| formula | case | theory | remark | effective correlation energy U [eV] |
|---|---|---|---|---|
| molecule of O2 occupying an interstice of an amorphous InGaZnO4 network quenched at 3 kelvin per picosecond | mean over sites beside voids | HSE06 (relaxed in HSE06) | a learned potential made the glass; not checked against measurements, and a related check on crystals missed | 0.22 |